Computed values

Task: estimate the r²SCAN result for Sr2Ca6IrAu in Fm-3m.
Answer: mean imaginary part of the interband dielectric function from 800 to 2500 nm 29

Task: estimate the r²SCAN+rVV10 shifted to the HSE06 gap result for C16H18BrNO2 in P21.
Answer: zero-frequency electronic refractive index 1.74, high-frequency dielectric constant 3.02, refractive index n (λ = 589 nm) 1.77, optical anisotropy Δn in the long-wavelength limit 0.229, birefringence (λ = 589 nm) 0.253 and V-number 28

Task: estimate the r²SCAN result for V4Pt5Zn in P4/mmm.
Answer: 3d-projected local density of states at the Fermi level per eV per vanadium atom 1.19, 5d-projected local density of states at the Fermi level per eV per platinum atom 0.22 and 3d-projected local density of states at the Fermi level per eV per zinc atom 0.007

Q: What does r²SCAN give for Sr2Pd4ZnSn3 in P-4m2?
A: The calculated band gap including spin-orbit coupling is 0.00 eV.

Task: estimate the r²SCAN+U result for Rb2BiCu3F12 in C2/m.
Answer: NN Cu–F separation 1.89 Å, NN Bi–F separation 2.34 Å and NN Rb–F separation 2.75 Å

Task: estimate the r²SCAN result for Pd12Ag3Au in P4/mmm.
Answer: magnetization 0.12 T and spin polarization P at the Fermi energy -23 %

Q: What does HSE06 give for CsTaV2O8 in P21/m?
A: The calculated bandgap is 4.22 eV.

Task: estimate the r²SCAN result for Zr4GaSnN2 in P-6m2.
Answer: shear modulus of elasticity 87.7 GPa, modulus of elasticity in tension 221 GPa, Poisson's ratio σ 0.26, ρ 7.23 g/cm³, bulk modulus B 152 GPa and A_U 0.11

Task: estimate the r²SCAN+U result for Ba2Ni(BO3)2 in R-3m.
Answer: average electron effective mass 3.00 m₀

Q: What does r²SCAN+U give for Ba3Fe2Ga2Al2O12 in P21?
A: The n(Ba 5p) per atom summed over filled states is 5.9, the centroid of the occupied Ba 5p PDOS (E_VBM = 0) is -10.60 eV, the n(Fe 3d) per atom summed over filled states is 5.7, the centroid of the occupied Fe 3d PDOS (E_VBM = 0) is -4.71 eV, the n(Ga 4s) per atom summed over filled states is 0.5 and the centroid of the occupied Ga 4s PDOS (E_VBM = 0) is -5.45 eV.

Q: What does r²SCAN give for Sc7Zr in Pmm2?
A: The average QTAIM atomic volume of Sc is 20.9 Å3 and the average QTAIM atomic volume of Zr is 44.9 Å3.

Q: What does r²SCAN give for KZnB3O6 in P-1?
A: The average Bader charge of K is 0.88 e, the average Bader charge of Zn is 1.38 e, the average Bader charge of B is 2.42 e and the average Bader charge of O is -1.59 e.

Q: What does r²SCAN+rVV10 give for CdAl2Te3Se in P1?
A: The ΔE(VB1–VB2) is 0.01 eV.

Q: What does r²SCAN give for Na2B12H12 in P21/c?
A: The bulk-to-shear modulus ratio is 2.06, the compressional wave velocity is 4.33 km/s, the shear wave velocity is 2.35 km/s, the v_m is 2.62 km/s, the θ_Debye is 364 K and the minimum phonon thermal conductivity is 1.1 W/m·K.

Task: estimate the r²SCAN result for MnGe in C2/m.
Answer: elastic stiffness C46 -2.1 GPa

Task: estimate the HSE06 result for Nb2S3 in P21/m.
Answer: largest magnitude of the magnetisation integrated over one Nb-centred atomic sphere 0.14 Bohr magnetons